DFT results

Compound & Symmetry & System & Functional & Remark & E$_{f}$ [eV] \\
\hline
CdS & R3m & neutral H interstitial, 24-atom cell, S-rich & HSE06 hybrid DFT & doubtful: it includes the strain energy of another functional's geometry & 2.2 \\
BaCa & R-3m & neutral Kr interstitial, 32-atom cell, Ca-rich & DFT (PBEsol) & - & 1.8 \\